Calculated properties

Crystal  Space group  Functional  Remark  Result
monoclinic Hg2 Se3 Zn1  Cc  r²SCAN with spin–orbit coupling  The undoped crystal's own electrons and holes change the coefficient by 10 μV/K or more up to 10¹⁹ per cm³ at 300 K, up to 10²⁰ at 600 K and up to 10²⁰ at 900 K, and the second set's often at heavier doping and lower temperature too. Those values, of which some even have their sign reversed, hang on the gap, and on giving electrons and holes the same relaxation time. r2SCAN usually makes a gap too narrow. HSE06 gives these bands a gap of 0.47 eV  undoped carriers of each sign (300 K) 4.2e+17 per cm³; undoped carriers of each sign (600 K) 2.2e+18 per cm³; undoped carriers of each sign (900 K) 6.1e+18 per cm³
monoclinic ordered Hg₀.₅Cd₀.₅Se  Cm  r²SCAN with spin–orbit coupling  The undoped crystal's own electrons and holes change the coefficient by 10 μV/K or more up to 10¹⁹ per cm³ at 300 K, up to 10¹⁹ at 600 K and up to 10²⁰ at 900 K, and the second set's often at heavier doping and lower temperature too. Those values, of which some even have their sign reversed, hang on the gap, and on giving electrons and holes the same relaxation time. r2SCAN usually makes a gap too narrow. HSE06 gives these bands a gap of 0.54 eV  undoped carriers of each sign (300 K) 2e+17 per cm³; undoped carriers of each sign (600 K) 1.6e+18 per cm³; undoped carriers of each sign (900 K) 5e+18 per cm³
monoclinic As2 Be1  P2₁/c  r²SCAN with spin–orbit coupling  The undoped crystal's own electrons and holes change the coefficient by 10 μV/K or more up to 10¹⁸ per cm³ at 900 K, and the second set's often at heavier doping and lower temperature too. Those values hang on the gap, and on giving electrons and holes the same relaxation time. r2SCAN usually makes a gap too narrow. HSE06 gives these bands a gap of 1.40 eV  undoped carriers of each sign (600 K) 6.2e+15 per cm³; undoped carriers of each sign (900 K) 3e+17 per cm³
cubic BaSnO3  Pm-3m  r²SCAN with spin–orbit coupling  -  undoped carriers of each sign (900 K) 6.4e+15 per cm³
Ba4Si2Te5Se3  P1  r²SCAN with spin–orbit coupling  -  undoped carriers of each sign (900 K) 4.2e+15 per cm³
tetragonal Ag2 Mg1 Sn1 Te4  I4̄2m  HSE06 with spin–orbit coupling  -  undoped carriers of each sign (600 K) 2.5e+16 per cm³; undoped carriers of each sign (900 K) 5.6e+17 per cm³
orthorhombic Cd1 Na2 Sb2 Yb1  Pmc2₁  HSE06 with spin–orbit coupling  -  undoped carriers of each sign (600 K) 7.4e+16 per cm³; undoped carriers of each sign (900 K) 1.8e+18 per cm³
tetragonal As1 Si1 Ta1  P4/nmm  r²SCAN with spin–orbit coupling  The undoped crystal's own electrons and holes change the coefficient by 10 μV/K or more up to 10²¹ per cm³ at 300 K, up to 10²¹ at 600 K and up to 10²¹ at 900 K, and the second set's often at heavier doping and lower temperature too. Those values hang on the overlap, and on giving electrons and holes the same relaxation time. r2SCAN can close a real gap. HSE06 gives these bands no gap  undoped carriers of each sign (300 K) 6e+20 per cm³; undoped carriers of each sign (600 K) 7.7e+20 per cm³; undoped carriers of each sign (900 K) 9.8e+20 per cm³
tetragonal Mg3 N1 P1  P4/mbm  r²SCAN with spin–orbit coupling  -  undoped carriers of each sign (900 K) 3e+14 per cm³
CaP2  P21/c  HSE06 with spin–orbit coupling  -  undoped carriers of each sign (900 K) 1.1e+16 per cm³
cubic Ba2 Bi1 In1 O6  Fm3̄m  r²SCAN with spin–orbit coupling  The undoped crystal's own electrons and holes change the coefficient by 10 μV/K or more up to 10¹⁹ per cm³ at 300 K, up to 10²⁰ at 600 K and up to 10²¹ at 900 K, and the second set's often at heavier doping and lower temperature too. Those values, of which some even have their sign reversed, hang on the gap, and on giving electrons and holes the same relaxation time. r2SCAN usually makes a gap too narrow. HSE06 gives these bands a gap of 0.89 eV  undoped carriers of each sign (300 K) 1.7e+18 per cm³; undoped carriers of each sign (600 K) 1.2e+19 per cm³; undoped carriers of each sign (900 K) 3.2e+19 per cm³
rhombohedral Sb2 Se1 Te2  R3m  r²SCAN with spin–orbit coupling  The undoped crystal's own electrons and holes change the coefficient by 10 μV/K or more up to 10¹⁸ per cm³ at 300 K, up to 10¹⁹ at 600 K and up to 10²⁰ at 900 K, and the second set's often at heavier doping and lower temperature too. Those values hang on the gap, and on giving electrons and holes the same relaxation time. r2SCAN usually makes a gap too narrow. HSE06 gives these bands a gap of 0.28 eV  undoped carriers of each sign (300 K) 1.3e+17 per cm³; undoped carriers of each sign (600 K) 3.3e+18 per cm³; undoped carriers of each sign (900 K) 1.7e+19 per cm³
monoclinic Cl2 Ge3 La3  C2/m  HSE06 with spin–orbit coupling  -  undoped carriers of each sign (300 K) 2.5e+21 per cm³; undoped carriers of each sign (600 K) 2.5e+21 per cm³; undoped carriers of each sign (900 K) 2.5e+21 per cm³
trigonal Cu1 Lu1 S2  P3m1  r²SCAN with spin–orbit coupling  -  undoped carriers of each sign (900 K) 1.1e+16 per cm³
tetragonal Ag2 Mg1 Se4 Sn1  I4̄  r²SCAN with spin–orbit coupling  The undoped crystal's own electrons and holes change the coefficient by 10 μV/K or more up to 10¹⁹ per cm³ at 900 K, and the second set's often at heavier doping and lower temperature too. Those values hang on the gap, and on giving electrons and holes the same relaxation time. r2SCAN usually makes a gap too narrow. HSE06 gives these bands a gap of 1.27 eV  undoped carriers of each sign (600 K) 1.4e+16 per cm³; undoped carriers of each sign (900 K) 3.8e+17 per cm³
monoclinic As2 Nb1  C2/m  r²SCAN with spin–orbit coupling  The undoped crystal's own electrons and holes change the coefficient by 10 μV/K or more up to 10²⁰ per cm³ at 300 K, up to 10²¹ at 600 K and up to 10²¹ at 900 K, and the second set's often at heavier doping and lower temperature too. Those values, of which some even have their sign reversed, hang on the overlap, and on giving electrons and holes the same relaxation time. r2SCAN can close a real gap. HSE06 gives these bands no gap  undoped carriers of each sign (300 K) 9.9e+19 per cm³; undoped carriers of each sign (600 K) 1.6e+20 per cm³; undoped carriers of each sign (900 K) 2.5e+20 per cm³
tetragonal Fe1 Pt1 Sb2 Zr2  I4̄2d  r²SCAN with spin–orbit coupling  The undoped crystal's own electrons and holes change the coefficient by 10 μV/K or more up to 10¹⁸ per cm³ at 900 K, and the second set's often at heavier doping and lower temperature too. Those values hang on the gap, and on giving electrons and holes the same relaxation time. HSE06 gives these bands a gap of 1.54 eV  undoped carriers of each sign (600 K) 6.8e+15 per cm³; undoped carriers of each sign (900 K) 6.1e+17 per cm³
Cd4ZnSe5  R3m  r²SCAN with spin–orbit coupling  The undoped crystal's own electrons and holes change the coefficient by 10 μV/K or more up to 10¹⁸ per cm³ at 900 K, and the second set's often at heavier doping and lower temperature too. Those values hang on the gap, and on giving electrons and holes the same relaxation time. r2SCAN usually makes a gap too narrow. HSE06 gives these bands a gap of 1.45 eV  undoped carriers of each sign (600 K) 8.9e+14 per cm³; undoped carriers of each sign (900 K) 4.6e+16 per cm³
monoclinic Ag3 O4 P1  C2/c  r²SCAN with spin–orbit coupling  The undoped crystal's own electrons and holes change the coefficient by 10 μV/K or more up to 10¹⁸ per cm³ at 600 K and up to 10¹⁹ at 900 K, and the second set's often at heavier doping and lower temperature too. Those values, of which some even have their sign reversed, hang on the gap, and on giving electrons and holes the same relaxation time. r2SCAN usually makes a gap too narrow. HSE06 gives these bands a gap of 1.76 eV  undoped carriers of each sign (600 K) 7.7e+16 per cm³; undoped carriers of each sign (900 K) 1.7e+18 per cm³
c-Hf₃N₄  -  HSE06 with spin–orbit coupling  -  undoped carriers of each sign (900 K) 8.3e+14 per cm³
orthorhombic B2 Ni1 Ta1  Pnma  HSE06 with spin–orbit coupling  -  undoped carriers of each sign (300 K) 2.8e+21 per cm³; undoped carriers of each sign (600 K) 2.9e+21 per cm³; undoped carriers of each sign (900 K) 3e+21 per cm³
orthorhombic Cu2 Se1 Si1 Te2  Cmc2₁  HSE06 with spin–orbit coupling  -  undoped carriers of each sign (600 K) 1.1e+16 per cm³; undoped carriers of each sign (900 K) 5.1e+17 per cm³
LaSiP3  P21/c  r²SCAN with spin–orbit coupling  The undoped crystal's own electrons and holes change the coefficient by 10 μV/K or more up to 10¹⁸ per cm³ at 900 K, and the second set's often at heavier doping and lower temperature too. Those values hang on the gap, and on giving electrons and holes the same relaxation time. r2SCAN usually makes a gap too narrow. HSE06 gives these bands a gap of 1.27 eV  undoped carriers of each sign (600 K) 1.1e+16 per cm³; undoped carriers of each sign (900 K) 5.6e+17 per cm³
tetragonal ordered Mg₀.₅Zn₀.₅SnAs₂  I4̄  r²SCAN with spin–orbit coupling  The undoped crystal's own electrons and holes change the coefficient by 10 μV/K or more up to 10¹⁹ per cm³ at 900 K, and the second set's often at heavier doping and lower temperature too. Those values hang on the gap, and on giving electrons and holes the same relaxation time. r2SCAN usually makes a gap too narrow. HSE06 gives these bands a gap of 0.93 eV  undoped carriers of each sign (300 K) 3.1e+13 per cm³; undoped carriers of each sign (600 K) 2.9e+16 per cm³; undoped carriers of each sign (900 K) 4.3e+17 per cm³